Computed values

cubic diamond (carbon), point defect Ga_{C}, charge 0, spin 1/2, about C3v symmetry, nucleus: C with 4 C at 1.53 to 1.54 Å, 3.72 Å from the atom with the most spin, mean of 3 alike
functional: r2SCAN on HSE06 geometries
net spin within the atom's Voronoi cell: 0.009 electrons

reaction Rh(Cp)* + O* → Rh(cyclo[CCHCHCHCH])* + OH* on Rh(100)
functional: rev-vdW-DF2
breaking C-H bond distance at the TS: 1.39 Å
hydrogen-oxygen distance in the activated complex (bond being formed): 1.27 Å
ν_imag of the transition state (magnitude, slab frozen): 1537 cm^-1
total net Bader charge of the adsorbed species in the TS geometry: -0.52 e
ZPE(TS) − ZPE(reactant state): -0.16 eV

cubic yttrium(III) oxide, V_{Y}-mediated Zn_{Y} diffusion, path: the lowest for long-range travel, charge -4
functional: r2SCAN
remark: the pair may not be bound; a rival form or path lies close; not checked against measurements
migration volume (positive if pressure raises the barrier): -7.5 Å3
dE_m/dε for in-plane biaxial strain, (001) plane (ε > 0 in tension, min. over orientations): -23 meV/%
strain derivative of the migration barrier for biaxial strain in the (001) plane (tensile positive), maximum over orientations: 231 meV/%
min. dE_m/dε over orientations (uniaxial stress ∥ [110], tensile ε > 0): -53 meV/%
largest (most positive) strain coefficient of the migration energy among orientations, under uniaxial tension along [110]: 127 meV/%

gas-phase dissociation NbF5(SMe2) → NbF5 + Me2S
functional: ωB97M-V//ωB97X-D3(BJ)
remark: not checked against measurements
bond dissociation energy at 0 K: 0.90 eV

Si–Si bond-breaking reaction of OH⁻ with SiH3-SiH3, a cluster model for silicon, in water, 1 extra explicit H2O, 1 M etchant, associative mechanism
functional: ωB97M-V/SMD//B3LYP-D4
remark: this method missed its lab check; with so few waters the separated reactants lie too high, so the etchant seems too reactive
ΔG(separated reactants → product complex) at 25 °C: -90.1 kJ/mol

Mg substituting for Al at the Σ5 (310)[001] symmetric tilt grain boundary in L12 Al3Sc, one solute atom per 1.06 nm²
functional: RPBE
remark: not checked against measurements
impurity segregation energy at the most favourable site with respect to a substitutional lattice site in bulk Al3Sc (negative = exothermic): -0.29 eV

sapphire (aluminium oxide), point defect Fe_{i}, q = +3, spin 1/2, defects at 1×10²⁶ m⁻³, phonon-electron scattering omitted, mean over crystal directions
functional: r2SCAN + T-matrix and Boltzmann transport
remark: this method missed its lab check on dopants that give free carriers; the defect's scattering is probably a little low; leaves out scattering by the defect's spin or reorientation
lattice thermal conductivity κ_L at 300 K with the defect modeled as a massless force-constant perturbation: 29.8 W/(m K)

an As vacancy near the interface of HfO2 on GaAs(110), 3.1 Å into the GaAs from interface 1, the upper (110) face of GaAs against HfO2, at a site bonded to 4 Ga
functional: HSE06
remark: one site in one model; a metastable level; the defect moves or rebonds away from this site; not converged with the cell's size; this method missed its lab check; includes rebonding
vertical charge transition level above the GaAs VBM (charge -2 → -3): 1.82 eV
ionic relaxation energy in charge state -3 after a vertical transition from charge state -2: 0.95 eV
vertical charge transition level above the GaAs VBM (charge -3 → -2): 0.40 eV
ionic relaxation energy in charge state -2 after a vertical transition from charge state -3: 0.47 eV
mass-weighted displacement ΔQ between charge states -2 and -3: 23.3 amu^½ Å

gallium zinc oxide (amorphous, 1 Ga per 2 Zn), H atom (of a hydroxyl; nearest O at 0.974 and 1.98 Å; its O has Ga at 1.92 Å (which has 4 O), Zn at 2.12 Å (4 O), Zn at 2.34 Å (5 O)) at interstitial H (charge -1; as a hydroxyl; nearest metals Zn at 2.5 Å, Ga at 2.5 Å, Zn at 2.6 Å, Zn at 2.7 Å and Zn at 3.0 Å)
functional: r2SCAN
remark: such values missed their lab check, which had only other elements; a learned potential made the glass; metals trap two of the electrons, and in HSE06 such forms are almost never as stable as charge +1; includes a lasting rearrangement of the glass
C_Q(²H): 0.268 MHz
EFG tensor asymmetry: 0.05

wet-etch step in which H3PO4 in water breaks the Si-N bond of the SiCN cluster model SiF3-N(CH3)2, 3 additional explicit water molecules, 1 M etchant, associative mechanism
functional: r2SCAN-D4/SMD//B3LYP-D4
remark: this method missed its lab check; no saddle was found, so a constrained structure stands in for it
G_rel of the 4th TS (Si–N bond-breaking step, 25 °C, separated reactants as reference): -3.0 kJ/mol

wurtzite-structure ZnO with 8.33% of its cation sites occupied by Be, (0001) film, -1% biaxial strain, Zn44Be4O48 SQS cell, homogeneous polarization switching via the h-BN-like structure
functional: LDA
remark: not checked against measurements
switching barrier E_b: 307.4 meV per formula unit
energy offset of the reversed-polarization state from the starting state, without dopant migration: 0.1 meV per formula unit
P_s = ΔP/2 along the c axis: 95.1 μC/cm²

initially bare Si(111), with adatoms and rest atoms (2×2), after adsorbing 7.8 HBr per nm², 1.53 nm² cell
functional: r2SCAN+rVV10
remark: a rebuilt layer, which a real surface needn't reach; from a provisional projection
mean ICOHP per H–Si bond, added H with 1 Si neighbours: -6.06 eV
mean BO(H–Si) by ICOBI, added H bonded to 1 Si: 0.92

a-HfO2-coated a-InGaZn4O7, O vacancy with added NH (charge +6; 1.6 Å into the amorphous InGaZn4O7 from the interface; nearest its centre are O at 1.7 Å, O at 1.8 Å and H at 1.9 Å) in a stack
functional: PBEsol on HSE06 geometries
remark: atoms' shifts narrowly missed their lab check; one small model of the interface; includes a wider rearrangement of the stack; an unsure alignment; atoms move off their sites; the passivant doesn't stay bonded at the defect
defect-induced initial-state In 3d CLS of a single atom at 4.2 Å from the centre of the defect: 0.32 eV
defect-induced initial-state O 1s CLS of a single atom at 4.2 Å from the centre of the defect: 0.56 eV
change in O 1s binding energy on introducing the defect (initial-state model, single atom, lower in value of 2 kinds of site 4.6 Å from the defect centre): -0.12 eV
initial-state contribution to the defect-induced O 1s binding-energy shift ΔE_B of an individual atom 4.6 Å from the defect center (algebraically higher of 2 distinct shifts at that distance): 0.20 eV

aluminium nitride (AlN), Sc_{Al}–Si_{Al}, most stable configuration of each charge state
functional: HSE06
remark: not checked against measurements
Ω_rel at q = 0: 5.6 Å3
formation energy sensitivity to equibiaxial tensile strain in the (001) plane for the defect with charge 0, ∂E_form/∂ε: -133 meV/%
dE_f/dε for uniaxial stress ∥ [100] (ε > 0 in tension, q = 0, min. over orientations): -54 meV/%
strain sensitivity of the defect formation energy under [100] uniaxial tensile stress, signed maximum over orientations (q = 0): -34 meV/%

reaction IrCp(CO)2* → Ir(CO)2* + (Cp)* on Ir(211) precovered with 7.7 CO per nm², simulation cell of 1.82 nm² in the surface plane
functional: RPBE//rev-vdW-DF2
remark: the saddle has no imaginary mode on a rigid slab; the clean surface's value is doubtful
change in transition-state energy from the clean surface, with both energies relative to the gas: 3.63 eV

indium zinc oxide (amorphous, 1 In per 2 Zn), O atom (bonded to 1 In and 4 Zn; to 1 In and 3 Zn without the defect; 3.07 Å from the defect) at an O vacancy (charge 0; the missing O was bonded to 2 In and 2 Zn; nearest metals Zn at 1.5 Å, Zn at 1.6 Å, In at 2.3 Å, In at 2.6 Å and Zn at 2.9 Å)
functional: r2SCAN
remark: not checked against measurements; a learned potential made the glass; with the core hole its sign may differ
initial-state oxygen 1s core-electron binding energy minus its mean value in the film without defects: 0.25 eV
initial-state O 1s core-level binding energy shift relative to the same atom in the defect-free structure: 0.09 eV

indium zinc oxide (amorphous, 5 In per 1 Zn), mean spectrum of 56 random O atoms, 1 eV-broadened spectrum of the pristine material, energy-calibrated to the exp. ZnO peak
functional: LAK with a full core hole on r2SCAN geometries
remark: not checked against measurements; a learned potential made the glass
absolute height of the 1st of 2 peaks in the oxygen K-edge absorption spectrum: 0.94 Mb
O K-edge absorption cross section at the 2nd of 2 peaks: 0.65 Mb

Si0.5Ge0.5(100)-2×1 with one H saturating the dangling bond of each dimer atom, etch step Cl2(g) → Cl (on the site's neighbour Ge) + Cl (on the site's own Si), with the surface's Si-Ge parted (the first reaction of Cl2 near the Si-Si back bond of (*Ge)(*GeH)(*Si)SiH), at a site with one Si that starts bonded to H at 1.49, Si at 2.36, Ge at 2.40 and Ge at 2.45 Å, 1.22 nm² cell
functional: rev-vdW-DF2//r2SCAN+rVV10
remark: r2SCAN+rVV10 missed its lab check on barriers; another bond may react more easily; one random arrangement of the alloy
E(TS) − E(adsorbed reactants): 0.18 eV
TS energy relative to isolated reactants: -0.13 eV
reverse barrier: 2.93 eV
effective activation energy E_a,eff (greatest rise from any state to any later state): 0.18 eV

metathesis reaction Ta(CH3)3Cl2(g) + SiH3N(CH3)2(g) → Ta(N(CH3)2)(CH3)2Cl2(g) + SiH3CH3(g)
functional: PBE0-D3(BJ)//ωB97X-D3(BJ)
remark: not checked against measurements
activation enthalpy at 298 K relative to the separated reactants on the singlet surface: 74.2 kJ/mol

ZrCl4 on F/H-terminated GaN(10-10) (one F atop every surface Ga, one H atop every surface N), molecular adsorption, coverage 1.01 nm⁻²
functional: r2SCAN+rVV10
remark: at best metastable, as a reacted form is lower in r2SCAN+rVV10
net QTAIM charge of the adsorbate: 0.03 e
adsorbate-induced shift of the vacuum level: 0.81 eV

HfF4 + SiCl(CH3)3 → HfClF3 + SiF(CH3)3 ligand-exchange transition state in the gas phase, via the spin-singlet route
functional: ωB97X-D3(BJ)
distance between the Si and F atoms of the bond being made: 1.95 Å
BO_Mayer(Si–F) of the forming bond: 0.45

ZrSiO4 with an amorphous structure, one Ne atom, at one cell's bottleneck, in a ring of 3 Zr, 2 Si and 5 O atoms, centred 1.99 Å from the nearest atom of the undisturbed glass, closest contact Ne to O 2.25 Å
functional: r2SCAN on r2SCAN+rVV10 geometries
remark: not checked against measurements; a learned potential made the glass
activation energy of permeability (peak of the lowest-barrier path across the glass, gas-phase reference): 1.70 eV
percolation barrier for diffusion through the glass, measured from the deepest site: 1.60 eV

α-quartz SiO2 (space group P3221), Zr on Si's site next to Zr on Si's site, charge -1, spin 1/2, about C1 symmetry, nucleus: O with 1 Si at 1.59 Å and 1 Zr at 1.97 Å, 4.64 Å from the atom with the most spin
functional: DD-PBE0 on HSE06 geometries
remark: a lower, rearranged state exists
¹⁷O isotropic hyperfine coupling constant: -14.9 MHz
A_dip(¹⁷O) (A∥ = A_iso + 2A_dip): -2.98 MHz
¹⁷O nuclear quadrupole coupling e²Qq/h: -2.84 MHz
net spin within the atom's Voronoi cell: 0.018 electrons

pristine monoclinic HfO2(001), N atom (in C6H16NSi; bonded to 2 C and Si) of reacted SiH3(NiPr2) (split into C6H16NSi (on Hf and O) and H (on Hf)), adsorption density 0.95 nm⁻²
functional: PBEsol ΔSCF on r2SCAN+rVV10 geometries
remark: not checked against measurements; the surface is metastable, as it has a lower form; other products may be lower
ΔE_B(N 1s) relative to gaseous SiH3(NiPr2) (reference N bound to 2 C and Si): 0.12 eV

TaN (space group P-6m2), free-standing 1.3 nm thick (0001) film, 9 atomic layers, both faces Ta-terminated, with 6.7 H atoms/nm² adsorbed in an ordered layer on the top face
functional: PBEsol + non-self-consistent spin-orbit coupling on rescaled r2SCAN geometries
remark: a slightly lower magnetic state may exist
density of states at the Fermi energy per conductor atom: 0.216 states/(eV atom)

amorphous Ga-Zn oxide (Ga:Zn = 1:1), Zn atom (bonded to 4 O; 2.46 Å from the defect) at interstitial H (charge +1; as a hydroxyl; nearest metals Zn at 2.5 Å, Ga at 2.5 Å, Ga at 2.5 Å, Ga at 2.6 Å and Zn at 2.8 Å)
functional: HSE06 on r2SCAN geometries
remark: such values missed their lab check; a learned potential made the glass; includes a lasting rearrangement of the glass
⁶⁷Zn NQCC (C_Q): 20.4 MHz

Ru(0001), with a quarter layer of O in hcp hollows (2×2), band of the rock of CH3 bonded to Ru (2 modes per cell) at the reacting site after the step Pt(MeCp)Me3 → Pt(MeCp)Me2* + Me*, 1.0 nm² cell
functional: PBEsol
remark: not checked against measurements; the product may have lower forms
out-of-plane IR intensity per cell: 0.0 km/mol

one F atom replacing one O atom in amorphous In-Ga-Zn oxide (In:Ga:Zn atomic ratio 2:1:3), O site with bonds to Zn (1.88, 1.92 Å) and In (2.04 Å) before defect formation, ε_F at the CBM, μ = ½E(F2) and ½E(O2)
functional: HISS
remark: a learned potential made the glass; not checked against measurements; one site in one model; includes a lasting rearrangement of the glass
E_f (q = +1): -0.92 eV

the reaction SiH2Cl2* → SiHCl2* + H* on Si-terminated TaSi2(10-12) precovered with 7.9 Br per nm², 1.53 nm² cell
functional: optB88-vdW//rev-vdW-DF2
remark: not checked against measurements; the surface itself rearranges; an adsorbed state may be short-lived; it may split as it lands; the layer rearranges into a higher form than its reference, and a lower one may exist; the layer has a lower arrangement that the search missed; may include a further rebuilding of the surface
Δ_rE for separately adsorbed species: 0.58 eV

aqueous cleavage of the Si-H bond of Si(OSiH3)(SiH3)2-H (a cluster model of silicon's native oxide) by HF with H3O⁺, 3 more waters included explicitly, 1 mol dm⁻³ etchant with its components already associated, proceeds associatively
functional: PBE0-D3(BJ)/SMD//B3LYP-D4
remark: this method missed its lab check
overall free-energy barrier ΔG‡ (25 °C, largest climb from the reactants or any earlier minimum): 80.6 kJ/mol
log10 of the pseudo-first-order Eyring rate constant per bond in s⁻¹ at 25 °C and 1 mol/L preassociated etchant: -1.3

MFM capacitor at V = 0 (film: Pca21 ZrO2 (001), both electrodes: Mo (110)), 8 cation planes thick, bcc Mo strained to fit the film, abrupt single-domain model, polarization counted from cubic fluorite, with 1/2 H added for each outermost cation at its top interface
functional: PBEsol on r2SCAN+rVV10 geometries
remark: not checked against measurements
average electron barrier of the two contacts, poled up minus poled down: -0.10 eV
ΔE (P_up state minus P_down state): -0.14 J m⁻²

indium gallium zinc oxide (InGaZnO4) (space group No. 10), point defect Ir_{Ga}, Ga and Zn ordered in rows, charge 0, spin 1, about Cs symmetry, nucleus: In with 6 O at 2.16 to 2.25 Å, 3.72 Å from the atom with the most spin
functional: PBEsol on HSE06 geometries
indium-115 quadrupole coupling constant eQV_zz/h: 201 MHz
net spin within the atom's Voronoi cell: 0.001 electrons